DFT results

- SnN2S2 (C2/m): r²SCAN+SOC undoped Seebeck coefficient with scattering by density of states (900 K) -952 μV/K
- SrHfTiIr2 (I-4m2): r2SCAN meta-GGA quadrupole coupling size (Hf) 1830 MHz, highest NQR line (Hf) 392 MHz
- Li6WN4 (P42/nmc), electrons: HSE06+SOC Seebeck coefficient at 600 K (doping 1e+18 per cm³) -754 μV/K, Seebeck coefficient at 600 K (doping 1e+19 per cm³) -556 μV/K, Seebeck coefficient at 600 K (doping 1e+20 per cm³) -360 μV/K, Seebeck coefficient at 600 K (doping 1e+21 per cm³) -177 μV/K
- orthorhombic barium titanate (100) deposited on lithium hydroxide (001): r²SCAN+rVV10 work of separation 0.71 J/m², interface dipole 2.27 eV
- VAuGa (P21/m): r2SCAN meta-GGA field gradient's asymmetry (V) 0.32, field gradient Vzz (Au) -18.8 ×10²¹ V/m², field gradient's asymmetry (Au) 0.31
- Ti$_{4}$CrCo$_{3}$ (P4/mmm, #123): r²SCAN+SOC orbital moments (spins along c, Cr) -0.011 μB, orbital moments (spins along a, Cr) -0.008 μB
- cubic zirconia (111)/lead sulfide (100) heterostructure: r²SCAN+rVV10 with HSE06 band edges (remark: this method missed its lab check) conduction offset (film less substrate) 1.75 eV
- Fe2VGe (Fm-3m): r²SCAN+SOC magnetic anisotropy constant -0.71 MJ/m³, magnetic anisotropy energy -0.11 meV per magnetic atom